## triclinic Na₃CaW₄O₇N₅ [P1, no. 1]
DFT-r2SCAN results
ε_s: 50.7

## CaMgP2O7 [C2]
DFT-r2SCAN results
ε_s: 8.1